{"formula": "pristine Mo(110)", "case": "MoOF4 adsorbed on a full inhibitor layer of aniline (bound by aniline → C6H6N* + ½ H2; 2.6 per nm²), less one molecule per cell,, 1.54 nm² surface unit cell", "xc": "transition-state theory on r2SCAN+rVV10", "remark": "not checked against measurements; with estimated vibrations", "Arrhenius E_a for molecular desorption at 400 °C [eV]": 4.77, "log10 of the frequency factor for molecular desorption in s⁻¹ at 400 °C": 17.2, "lg(k_des/s⁻¹), molecular desorption, T = 250 °C": -28.8, "lg(k_des/s⁻¹), molecular desorption, T = 400 °C": -18.5, "lg(k_des/s⁻¹), molecular desorption, T = 550 °C": -12.0}
{"formula": "gas-phase dissociative ionization e⁻ + SiF2(NHtBu) → SiF2 + NHtBu⁺ (rearranged) + 2 e⁻", "xc": "PBE0-D3(BJ)//ωB97X-D3(BJ)", "remark": "not checked against measurements", "0 K thermochemical threshold energy [eV]": 7.37}
{"formula": "gas-phase dissociative ionization e⁻ + SnMeBr → SnMe + Br⁺ + 2 e⁻", "xc": "B2GP-PLYP-D3(BJ)//ωB97X-D3(BJ)", "remark": "not checked against measurements", "0 K thermochemical threshold energy [eV]": 15.14}
{"formula": "N on O's site in amorphous In-Ga-Zn oxide (In:Ga:Zn = 2:1:1)", "case": "at an O site originally bonded to Ga at 1.84 Å, Zn at 1.86 Å, In at 2.14 Å", "xc": "HISS", "remark": "a learned potential made the glass; not checked against measurements, and a related check on crystals missed; a single hole may be bound too weakly; one site in one model; includes a lasting rearrangement of the glass", "(1+/0) defect level below the bottom of the conduction band [eV]": 0.41, "(1+/0) defect level above the top of the valence band [eV]": 2.95}
{"formula": "decomposition of surface-bound SiH3SiH2SiH2 to surface-bound SiH3SiH2 and SiH2 on silicon-terminated NiSi2(111)", "xc": "harmonic transition-state theory on RPBE//rev-vdW-DF2", "log10 of the forward rate constant in s⁻¹ at 200 °C": 5.5, "log10 of the forward rate constant in s⁻¹ at 300 °C": 6.7, "log10 of the forward rate constant in s⁻¹ at 400 °C": 7.6, "log10 of the backward rate constant in site⁻¹ s⁻¹ at 300 °C and unit coverages": 5.2}
{"formula": "W", "sg": "Pm-3n, #223", "case": "interstitial Ru diffusion", "xc": "r2SCAN meta-GGA", "ruthenium Bader net charge in the minimum-energy state [e]": -1.07, "local magnetic moment on Ru in the most stable configuration [Bohr magnetons]": 0.0, "ground-state relaxation volume [Å3]": 21.4, "minimum Ru-W distance in the ground state [Å]": 2.32}
{"formula": "Ru", "case": "Ru-vacancy-assisted migration of Ru-site Mg, path: the lowest for long-range travel", "xc": "RPBE", "activation energy for migration [eV]": 2.16}
{"formula": "amorphous InGaZnO4 of low density (5.24 g/cm³)", "case": "O atom (neighbours Ga at 1.82 Å (which has 4 O), In at 2.10 Å (4 O), In at 2.12 Å (5 O); 3.36 Å from the defect) at an O vacancy holding one H (charge 0; as H on metal; the missing O was bonded to 1 In and 2 Zn; nearest metals Zn at 1.8 Å, In at 1.9 Å, Zn at 2.1 Å, Zn at 2.5 Å and Zn at 3.2 Å)", "xc": "HSE06 on r2SCAN geometries", "remark": "not checked against measurements; a learned potential made the glass; this form is never the stable one in HSE06", "Fermi contact coupling A_iso of ¹⁷O [MHz]": -58.7, "principal ¹⁷O hyperfine coupling constant of smallest magnitude [MHz]": -47.4, "principal ¹⁷O hyperfine coupling constant of intermediate magnitude [MHz]": -47.5, "largest-magnitude principal component of the oxygen-17 hyperfine interaction [MHz]": -81.1}
{"formula": "a free-standing (10-10) film of 6 cation layers cut from wurtzite (P63mc) ZnO", "case": "2×1 cell, with 2 HCl taken up on each face per 34 Å² cell", "xc": "one-shot HSE06 on r2SCAN+rVV10 orbitals and geometries", "remark": "this method missed its lab check; sensitive to the arrangement of H; the k-mesh can miss a band edge", "bulk-referenced ionization potential (average of the two surfaces) [eV]": 8.68}
{"formula": "CHF3 adsorbed on α-cristobalite SiO2(101) with 2.4 OSiMe3 and 2.4 OH per nm²", "case": "coverage 0.61 per nm², intact", "xc": "HSE06-D3//r2SCAN+rVV10", "remark": "not checked against measurements; one of several forms of this termination", "adsorption energy E_ads (negative = exothermic) [eV]": -0.26}
{"formula": "amidine formation on Ir(111) via Me-amd(ad) + NH3(ad) → HMe-amd(ad) + NH2(ad)", "case": "HMe-amd: N,N'-dimethylacetamidine, Me-amd: N,N'-dimethylacetamidinate", "xc": "harmonic transition-state theory on optB88-vdW//rev-vdW-DF2", "remark": "the same calculation in rev-vdW-DF2 missed its lab check on barriers", "base-10 logarithm of the per-site forward rate constant in s⁻¹ at 200 °C and unit coverages": 2.2, "base-10 logarithm of the per-site forward rate constant in s⁻¹ at 300 °C and unit coverages": 3.6, "base-10 logarithm of the per-site forward rate constant in s⁻¹ at 400 °C and unit coverages": 4.6, "log10 of the backward rate constant in site⁻¹ s⁻¹ at 300 °C and unit coverages": 10.9}
{"formula": "Si", "case": "interstitial Ta atom, spin state with total moment 3 μB for defect charge +2 and 2 μB for defect charge +1", "xc": "HISS", "remark": "the spin is unsure; such values missed their lab check", "structural relaxation energy of the q = +2 state from the atomic positions of the q = +1 state [eV]": 0.09, "Huang-Rhys parameter for charge state +2, from the relaxed geometry of charge state +1": 3.1, "effective phonon energy ħΩ in charge state +2, along the +2/+1 configuration coordinate [meV]": 29, "structural relaxation energy of the q = +1 state from the atomic positions of the q = +2 state [eV]": 0.09, "Huang-Rhys parameter for charge state +1, from the relaxed geometry of charge state +2": 2.9, "effective phonon energy ħΩ in charge state +1, along the +2/+1 configuration coordinate [meV]": 30}
{"formula": "(021) twin boundary of C54-structured TiSi2", "case": "lattice parameters ordered a < b < c", "xc": "r2SCAN + Landauer transport", "remark": "this method missed its lab check on pure metals' clean boundaries", "specific resistance [fΩ m²]": 2.29, "mean electron reflection probability [%]": 58.4, "ballistic Landauer conductance per unit area [×10¹⁵ S/m²]": 0.2551}
{"formula": "wurtzite ZnO doped with 25% Sr on the cation sites", "case": "zero external stress, random alloy modelled by one Zn36Sr12O48 SQS, no domain walls", "xc": "HSE06 hybrid DFT", "remark": "not checked against measurements", "piezoelectric coefficient e33 [C/m²]": 1.31, "piezoelectric coefficient e31 [C/m²]": -0.63, "piezoelectric coefficient e15 [C/m²]": -0.47, "e31,f [C/m²]": -1.39}
{"formula": "gas-phase dissociative ionization e⁻ + SH(OMe) → S(OMe) + H⁺ + 2 e⁻", "xc": "ωB97M-V//ωB97X-D3(BJ)", "remark": "not checked against measurements", "0 K thermochemical threshold energy [eV]": 16.70}
{"formula": "wurtzite GaN", "sg": "P63mc", "case": "Mo on Ga's site, in its lowest form at each charge", "xc": "DD-r2SCAN", "remark": "not checked against measurements", "lowest principal elastic dipole moment at charge +1 and E_F = E_v (positive sign: defect expands the lattice) [eV]": 2.3, "median eigenvalue of P_ij for q = +1 and E_F = E_v (positive = lattice expansion) [eV]": 8.4, "largest principal value of the elastic dipole tensor in charge state +1 with the Fermi level at the VBM (positive for lattice expansion) [eV]": 8.4}
{"formula": "V_O defect in the interface region of a-SiO2 on a-InGaZnO4, interface model 2", "case": "5.4 Å into the amorphous SiO2 from interface 1, total charge +1, reaction: Si-H-Si → Si-Si + H on a nearby anion", "xc": "r2SCAN + transition-state theory with a kT/h prefactor", "remark": "one path at one site in one model; not checked against measurements", "log10 of the ZPE-corrected forward rate constant in s⁻¹ at 125 °C": -13.6, "log10 of the ZPE-corrected forward rate constant in s⁻¹ at 400 °C": -2.5}
{"formula": "o-HfO2", "sg": "Pca2_1, #29", "case": "substitutional Ca impurity at the Hf site, dopant-favourable growth limit, (Δμ_Ca, Δμ_Hf) = (-5.8, -9.15) eV with respect to the elements", "xc": "r2SCAN with HSE06 band edges + a polaron self-interaction correction", "remark": "not checked against measurements", "formation energy at the VBM for charge state -1 [eV]": 4.51}
{"formula": "S diffusion along the Σ11 (113)[1-10] symmetric tilt grain boundary in fcc Cu", "xc": "DFT (PBEsol)", "remark": "the same calculation in r2SCAN missed its lab check", "E_a along [1-10], with any defect formation energy included [eV]": 1.37, "E_a along [33-2], with any defect formation energy included [eV]": 1.61, "activation energy in the easiest direction minus the bulk value [eV]": -0.24, "Q_gb − Q_v + E_seg (minimum over directions, E_seg < 0 for segregation) [eV]": -0.58}
{"formula": "monoclinic ZrO2", "sg": "P21/c", "case": "Fe on Zr's site, charge 0, spin 2, about C1 symmetry, nucleus: O with 1 Fe at 1.82 Å and 2 Zr at 2.15 to 2.20 Å, 1.82 Å from the atom with the most spin", "xc": "HSE06 hybrid DFT", "remark": "the ground state is unsure", "¹⁷O principal hyperfine coupling constant (smallest in magnitude) [MHz]": 2.22, "¹⁷O principal hyperfine coupling constant (middle by magnitude) [MHz]": -8.21, "¹⁷O HFC principal value A_ii (greatest in magnitude) [MHz]": -12.8, "core-polarisation term of the isotropic ¹⁷O HFCC [MHz]": 1.99}
{"formula": "one Ga atom on free-standing monolayer 1T-TiS2 with two S vacancies, one in each face and as close as they can be", "xc": "r2SCAN+rVV10", "remark": "not checked against measurements; the empty opening is metastable; assumes that the spin changes freely", "penetration barrier through the sheet from the landing site [eV]": 1.36}
{"formula": "thermal atomic layer deposition of NiAl by sequential pulses of Ni(PF3)4 and AlH3(N(CH3)3) on the Al/Ni-terminated NiAl(110) surface", "case": "doses: 10 Pa for 2 s then 100 Pa for 10 s, with 5 s purges", "xc": "a mean-field microkinetic model on RPBE//rev-vdW-DF2 (worse than guessing on published processes)", "remark": "this model missed its lab check; the cycles deposit an excess of the co-reactant's metal; the co-reactant alone keeps depositing its own metal", "net Al atom uptake per ALD cycle at 100 °C [atoms/nm²]": 460000, "net Ni atom uptake per ALD cycle at 100 °C [atoms/nm²]": 0.00, "net Al atom uptake per ALD cycle at 200 °C [atoms/nm²]": 1.2e+07, "net Ni atom uptake per ALD cycle at 200 °C [atoms/nm²]": 0.00, "net Al atom uptake per ALD cycle at 300 °C [atoms/nm²]": 1.2e+07, "net Ni atom uptake per ALD cycle at 300 °C [atoms/nm²]": 0.00}
{"formula": "otherwise H-covered 3C-SiC(001)-2×1", "case": "reaction C2H2(g) → C2H2* (addition to dangling bonds; one C atom bonds to each site) at the two atoms of one dimer (bare Si and bare Si), surface cell area 1.52 nm²", "xc": "r2SCAN+rVV10", "remark": "not checked against measurements", "reaction energy relative to the separated reactants [eV]": -3.63}
{"formula": "amorphous Si3N4 surface with 4.3 NH2 nm⁻² and 4.3 NH nm⁻²", "case": "reaction N-H* + GeCl4 → N-GeCl3* + HCl, 1.16 nm² surface unit cell, gas-phase pressure of 10 Pa", "xc": "transition-state theory on rev-vdW-DF2//r2SCAN+rVV10", "remark": "this method missed its lab check on sticking probabilities; includes a surface proton's move; its edge-sharing tetrahedra may be unusually reactive; one patch of a glass that a learned potential made; the adsorbed by-product has given its proton to another atom; the slab has a lower form", "log10(r_net / s⁻¹) per site at 150 °C, competing reactions neglected": 1.7, "log10(r_net / s⁻¹) per site at 250 °C, competing reactions neglected": 1.2, "log10(r_net / s⁻¹) per site at 350 °C, competing reactions neglected": 0.9, "log10(r_net / s⁻¹) per site at 450 °C, competing reactions neglected": 0.7}